DFT results

| compound | space group | case | theory | remark | result |
|---|---|---|---|---|---|
| dinickel orthosilicate spinel | - | Cl_O, 1 in 16 | r2SCAN+rVV10 | - | net spin moment of the cell 15 μB; largest spin moment on one atom 1.659 μB |
| InPt3(100) | I4/mmm | 4.1 Å film | PET-OMat-S (machine-learned potential) | - | surface energy 1.32 J/m2 |
| Cd2Mg2SeTe3 | Pm | - | HSE06 | - | energy of formation -0.86 eV/atom |
| Ca2Zn3(100) | Immm | 4.4 Å film | PBEsol | - | surface energy 0.89 J/m2 |
| Fe2Ir3Zn(101) | P4/mmm | 5.2 Å film | r²SCAN | - | density of states within about 0.2 eV of the Fermi level 0.851 states/eV per atom; spin polarisation near the Fermi level 10.72 %; largest spin moment on one atom 3.152 μB |
| Ca2CuPd2 | - | thin (100)-oriented layer, about 7 Å thick (on the ordered crystal's own axes), with Mg for the outermost Ca | PBEsol | - | mean distance to the nearest neighbour 2.604 Å; height between the outermost atoms 5.736 Å; distance from a replaced site to the nearest atom of the rest of the film 2.683 Å |
| α-PbO2 | Pbcn | (010) surface, 5.9 Å film | LDA | - | ionization energy 7.37 eV |
| Ag4As3Ba2Sb | P-4m2 | V_Ag^0 (site 3 of 3), 30-atom cell | r²SCAN | - | density of states within about 0.4 eV of the Fermi level 0.376 states/eV per atom |
| TlCdBr3 | Pnma | (001) surface, 15.2 Å film | r2SCAN+SOC | doubtful: it includes the strain energy of another functional's geometry | surface energy 0.11 J/m2 |
| Ni9TaZn2 | P4/mmm | Mg_Zn, 1 in 8 | r²SCAN | - | density of states within about 0.4 eV of the Fermi level 0.656 states/eV per atom; spin polarisation near the Fermi level -47.67 %; net spin moment of the cell 8.732 μB; largest spin moment on one atom 0.507 μB |
| CuFePd2 | I4/mmm | - | LDA | - | density of states within about 0.2 eV of the Fermi level 0.570 states/eV per atom; mean Fermi velocity 4.001 10⁵ m/s; spin polarisation near the Fermi level -51.27 %; largest spin moment on one atom 3.039 μB |
| O5SrZn4 | C2/m | - | rigid-ion Morse (force field) | - | bulk modulus 108 GPa |
| strontium metasilicate | Pm-3m | Te_Si, 1 in 8 | revM11 | - | theoretical widest gap near the Fermi level 10.47 eV; theoretical gap between filled and empty levels 10.47 eV |
| Bi2O5Sr2 | Pnma | Si_Bi (site 2 of 2), 1 in 8 | SevenNet-l3i5 (machine-learned potential) | - | substitution energy -3.35 eV |
| AuZn5 | P-62m | - | PET-OMat-S (machine-learned potential) | - | elastic constant C44 33.42 GPa; Poisson's ratio (Hill average) 0.362 |
| La2PdPt | - | thin (11-20)-oriented layer, about 8 Å thick ({110} on the underlying cubic axes), with Lu for the outermost La | HSE06 | - | work function 3.68 eV |
| BaPtGe3 | I4mm | (100) surface, 6.8 Å film | PBEsol | doubtful | density of states within about 0.2 eV of the Fermi level 0.487 states/eV per atom |
| AuHf2Ta | P4/mmm | - | WC | - | density of states within about 0.2 eV of the Fermi level 0.861 states/eV per atom; mean Fermi velocity 3.995 10⁵ m/s |
| CdSe4Zn3 | Amm2 | - | r²SCAN | - | energy of formation -0.76 eV/atom |
| GdFeO3-type O3VY | - | Br_O (4-fold site), 1 in 24 | HSE06 | doubtful: it includes the strain energy of another functional's geometry | substitution energy 6.49 eV |
| Ag3Pt | Pm-3m | Pd_Pt, 1 in 8 | v2-sregTM | - | density of states within about 0.4 eV of the Fermi level 0.317 states/eV per atom |
| BNZr2(100) | Cmcm | 8.3 Å film | HSE06 | - | theoretical band gap 0.00 eV |
| In2S2Te | I41md | P_S, 1 in 12 | SevenNet-l3i5+D3(BJ) (machine-learned potential) | - | substitution energy 1.71 eV |
| Ag2Cr3S8Ta | R-3m | - | r²SCAN | - | lattice constant a 7.308 Å; lattice constant c 17.52 Å |
| K2NiF4-type Ca2SiO4 | I4/mmm | Se substituting for O (next to 2 Si), 5% Se | RS-DDH | - | theoretical widest gap near the Fermi level 6.242 eV; theoretical gap between filled and empty levels 6.242 eV |
| Mo3Ta2(0001) | R-3m | 18.5 Å film | r2SCAN+SOC | - | surface energy 3.66 J/m2 |
| Ti3V | - | thin (110)-oriented layer, about 11 Å thick | LDA | doubtful: the average over energy may be far from the value at the Fermi level itself, and can even change the other way | density of states within about 0.2 eV of the Fermi level 1.483 states/eV per atom |
| Al3CuSi2Zr3 | P-62m | - | PBEsol | - | bulk modulus 136 GPa |
| VIrO5 | C2/c | neutral V vacancy, 28-atom cell, from the pure elements | r²SCAN | - | defect formation energy 11.01 eV |
| TiCr2 | Fd-3m | Ru substituting for Cr, 1 in 16 | PBEsol | - | density of states within about 0.4 eV of the Fermi level 0.700 states/eV per atom |
| Ga4InP5(11-20) | R3m | 5.9 Å film | HSE06 | - | surface energy 0.83 J/m2 |
| CdF4Ni | - | thin (010)-oriented layer, about 10 Å thick ({110} on the underlying tetragonal axes), with H for the outermost F | PBEsol | - | net moment 0.18 μB/atom |